Calculated properties

DFT-r2SCAN predicts that an isolated sheet of Tl$_{2}$S has an electron affinity (EA) of 3.1 eV.
DFT-PBEsol gives a sheet of W2MoS4Se2 (+3% biaxial strain in its plane) (remark: doubtful) an electron affinity (EA) of 4.6 eV.